Computed values

With r²SCAN, we obtain for ScAlB2N4 (Pm, monoclinic) a hole mass (harmonic mean over directions) of 1.317 m_e.

With optPBE-vdW, we obtain for SnPt3S6Se2 (P3m1, trigonal) a hole mass (harmonic mean over directions) of 1.545 m_e.

Calculations on K2MgGeO4 (I-4) with BLYP+U (remark: doubtful) yield a hole mass (harmonic mean over directions) of 4.229 m_e.

Calculations on CaMg2NAs (P4/mmm, tetragonal) with MS2 (remark: doubtful: the gap is so narrow that the bands may be inverted) yield a hole mass (harmonic mean over directions) of 0.067 m_e.

With LDA, we obtain for Cd3Zn3S5Se (P3m1, trigonal) a hole mass (harmonic mean over directions) of 0.303 m_e.

Calculations on CaMg3Se4 (Pm-3m) with LDA yield a hole mass (harmonic mean over directions) of 0.313 m_e and a highest zone-centre vibration of the computed cell of 268.0 cm⁻¹.

Calculations on PbSi4C5 (I-4m2, tetragonal) with mBEEF (remark: doubtful) yield a hole mass (harmonic mean over directions) of 0.570 m_e.

With TPSS, we obtain for Rb2Mg2PSb (P4mm, tetragonal) (remark: doubtful) a hole mass (harmonic mean over directions) of 0.568 m_e.

With r²SCAN, we obtain for Cu2InAlSe4 (copper indium aluminum selenide) (I-42m, tetragonal) a hole mass (harmonic mean over directions) of 0.251 m_e.

Calculations on Cd2SnSiN4 (I-4, tetragonal) with GGA-PBEsol yield a hole mass (harmonic mean over directions) of 0.988 m_e, a shear modulus (Hill average) of 65.19 GPa, a Young's modulus (Hill average) of 171.6 GPa, an elastic constant C11 of 220.5 GPa and an elastic constant C12 of 122.1 GPa.

With r²SCAN, we obtain for Ba4SbICl4 (Cm, monoclinic) (remark: doubtful) a hole mass (harmonic mean over directions) of 1.793 m_e.

Calculations on SrCaAuP (strontium calcium gold phosphide) (F-43m, cubic) with LDA yield a hole mass (harmonic mean over directions) of 0.117 m_e, a shear modulus (Hill average) of 30.71 GPa, a Young's modulus (Hill average) of 79.03 GPa, an elastic constant C11 of 126.3 GPa and an elastic constant C12 of 29.53 GPa.

With r²SCAN, we obtain for CsCdP (cesium cadmium phosphide) (P-6m2, hexagonal) a hole mass (harmonic mean over directions) of 0.213 m_e.

With LDA, we obtain for Mg2PbSe4 (I-42m) (remark: doubtful: the gap is so narrow that the bands may be inverted) a hole mass (harmonic mean over directions) of 0.160 m_e.

With GGA-PBEsol, we obtain for Ag2Cu2TiS4 (silver copper titanium sulfide) (I-42m, tetragonal) a hole mass (harmonic mean over directions) of 1.037 m_e, a shear modulus (Hill average) of 26.89 GPa, a Young's modulus (Hill average) of 71.89 GPa, an elastic constant C11 of 114.2 GPa and an elastic constant C12 of 46.59 GPa.

With r²SCAN, we obtain for SrMg3Si2 (Pn-3m) (remark: doubtful: the gap is so narrow that the bands may be inverted) a hole mass (harmonic mean over directions) of 0.731 m_e.